{"compound": "La₄PdAgAu₂", "space_group": "R3̄m", "method": "r2SCAN", "mean Bader charge (La) [e]": 1.41, "mean Bader charge (Pd) [e]": -1.53, "mean Bader charge (Ag) [e]": -1.01, "mean Bader charge (Au) [e]": -1.56}
{"compound": "C₆H₅NO₄S", "space_group": "P2₁/c", "method": "r2SCAN+rVV10 shifted to the HSE06 gap", "refractive index at 589 nm (at 33° from a)": 1.77, "refractive index at 589 nm (along b)": 1.99, "refractive index at 589 nm (at 28° from c)": 2.04}